DFT results

crystal; case; functional; remark; result
reaction SiH3CH3* → CH3* + SiH3* on Ni/Si-terminated NiSi(111) precovered with 1.9 dmap per nm²; 1.54 nm² cell, dmap: 1-dimethylamino-2-propoxide; harmonic transition-state theory on RPBE//rev-vdW-DF2; "an adsorbed state may be short-lived; the layer has a lower arrangement that the search missed; a lower path, on which other bonds change too, may exist; the reactant is unbound in this method, so this means little"; "log10 of the forward rate constant in s⁻¹ (200 °C) -15.3; log10 of the forward rate constant in s⁻¹ (300 °C) -10.7; log10 of the forward rate constant in s⁻¹ (400 °C) -7.4"
reaction Ir(MeCp)(chd)* → Ir(chd)* + (MeCp)* on Ir(211) precovered with 7.7 CO per nm²; 1.82 nm² cell, chd: 1,3-cyclohexadiene; harmonic transition-state theory on rev-vdW-DF2; "this method missed its lab check on clean surfaces' barriers; an adsorbate's ring lies on the surface, and has nearly left its metal; may be too fast, as any rise to the separated fragments isn't counted"; "log10 of the forward rate constant in s⁻¹ (200 °C) 11.7; log10 of the forward rate constant in s⁻¹ (300 °C) 12.0; log10 of the forward rate constant in s⁻¹ (400 °C) 12.2"
the reaction Ni(CH3CH(CH2)CH3)(tmeda)Cl* → Ni(CH3C(CH2)CH3)(tmeda)Cl* + H* on Al-terminated Ni2Al3(10-11); tmeda: tetramethylethylenediamine; harmonic transition-state theory on optB88-vdW//rev-vdW-DF2; "the same calculation in rev-vdW-DF2 missed its lab check on barriers; further bonds break past the saddle"; "log10 of the forward rate constant in s⁻¹ (200 °C) 5.9; log10 of the forward rate constant in s⁻¹ (300 °C) 7.2; log10 of the forward rate constant in s⁻¹ (400 °C) 8.1"
the reaction HCOOH* → CHOH* + O* on Ru(0001) precovered with 1.3 dmbd per nm²; 1.59 nm² cell, dmbd: 2,3-dimethylbutadiene; harmonic transition-state theory on optB88-vdW//rev-vdW-DF2; the same calculation in rev-vdW-DF2 missed its lab check on clean surfaces' barriers; "log10 of the forward rate constant in s⁻¹ (200 °C) 6.7; log10 of the forward rate constant in s⁻¹ (300 °C) 7.6; log10 of the forward rate constant in s⁻¹ (400 °C) 8.3"
reaction HiPr-amd* → iPr-amd* + H* on Al-terminated NiAl(100); HiPr-amd: N,N'-diisopropylacetamidine, iPr-amd: N,N'-diisopropylacetamidinate; harmonic transition-state theory on r2SCAN+rVV10//rev-vdW-DF2; the same calculation in rev-vdW-DF2 missed its lab check on barriers; "log10 of the forward rate constant in s⁻¹ (200 °C) 3.8; log10 of the forward rate constant in s⁻¹ (300 °C) 5.6; log10 of the forward rate constant in s⁻¹ (400 °C) 6.8; log10 of the backward rate constant in s⁻¹ (300 °C, per site at unit coverages) -1.2; log10 of the reaction probability per collision from the gas (300 °C) 0.0"
reaction SiOC(CH3)(CHC(CH3)(O))* → acac* + Si* on Co/Si-terminated CoSi2(110); acac: acetylacetonate; harmonic transition-state theory on r2SCAN+rVV10//rev-vdW-DF2; the same calculation in rev-vdW-DF2 missed its lab check on barriers; "log10 of the forward rate constant in s⁻¹ (200 °C) 6.2; log10 of the forward rate constant in s⁻¹ (300 °C) 7.2; log10 of the forward rate constant in s⁻¹ (400 °C) 7.9; log10 of the backward rate constant in s⁻¹ (300 °C, per site at unit coverages) 6.0"
the reaction SiClN(CH3)2* → SiN(CH3)2* + Cl* on Si-terminated HfSi(210) (axes b < c < a); -; harmonic transition-state theory on r2SCAN+rVV10//rev-vdW-DF2; the same calculation in rev-vdW-DF2 missed its lab check on barriers; "log10 of the forward rate constant in s⁻¹ (200 °C) 10.7; log10 of the forward rate constant in s⁻¹ (300 °C) 11.1; log10 of the forward rate constant in s⁻¹ (400 °C) 11.4; log10 of the backward rate constant in s⁻¹ (300 °C, per site at unit coverages) 8.5"
AlHI* → AlI* + H* on Al/Cu-terminated θ-CuAl₂(101); -; harmonic transition-state theory on optB88-vdW//rev-vdW-DF2; "the same calculation in rev-vdW-DF2 missed its lab check on barriers; the saddle has no imaginary mode on a rigid slab"; "log10 of the forward rate constant in s⁻¹ (200 °C) 9.5; log10 of the forward rate constant in s⁻¹ (300 °C) 10.0; log10 of the forward rate constant in s⁻¹ (400 °C) 10.4; log10 of the backward rate constant in s⁻¹ (300 °C, per site at unit coverages) 9.0"
CCHCHCHCHC* → CCHCHCCHC* + H* on Al/Ru-terminated RuAl(110); -; harmonic transition-state theory on rev-vdW-DF2; this method missed its lab check on barriers; "log10 of the forward rate constant in s⁻¹ (200 °C) 6.7; log10 of the forward rate constant in s⁻¹ (300 °C) 7.9; log10 of the forward rate constant in s⁻¹ (400 °C) 8.7; log10 of the backward rate constant in s⁻¹ (300 °C, per site at unit coverages) 7.5"
decomposition of surface-bound RhO(CH₂CHCHCH₂) to surface-bound Rh(CH₂CHCHCH₂) and oxygen adatom on Rh(100); -; harmonic transition-state theory on r2SCAN+rVV10//rev-vdW-DF2; the same calculation in rev-vdW-DF2 missed its lab check on barriers; "log10 of the forward rate constant in s⁻¹ (200 °C) 10.8; log10 of the forward rate constant in s⁻¹ (300 °C) 11.2; log10 of the forward rate constant in s⁻¹ (400 °C) 11.5; log10 of the backward rate constant in s⁻¹ (300 °C, per site at unit coverages) 10.5"
the reaction Ta(NH3)F5* → TaF5* + NH3* on N-terminated ε-TaN(10-11); -; harmonic transition-state theory on r2SCAN+rVV10//rev-vdW-DF2; the same calculation in rev-vdW-DF2 missed its lab check on barriers; "log10 of the forward rate constant in s⁻¹ (200 °C) 5.1; log10 of the forward rate constant in s⁻¹ (300 °C) 6.8; log10 of the forward rate constant in s⁻¹ (400 °C) 8.0; log10 of the backward rate constant in s⁻¹ (300 °C, per site at unit coverages) 1.6"
reaction Ti(N(CH3)2)2Cl2* + SiCl3* → Ti(N(CH3)2)2Cl* + SiCl4* on Si/Ti-terminated Ti5Si3(0001); -; harmonic transition-state theory on optB88-vdW//rev-vdW-DF2; "the same calculation in rev-vdW-DF2 missed its lab check on barriers; the program warned about an electronic state; the barrier may be far too high, as the path may not begin at the reactant's lowest pose; further bonds break past the saddle"; "log10 of the forward rate constant in s⁻¹ (200 °C, per site at unit coverages) -5.6; log10 of the forward rate constant in s⁻¹ (300 °C, per site at unit coverages) -2.4; log10 of the forward rate constant in s⁻¹ (400 °C, per site at unit coverages) -0.2; log10 of the backward rate constant in s⁻¹ (300 °C, per site at unit coverages) 6.0"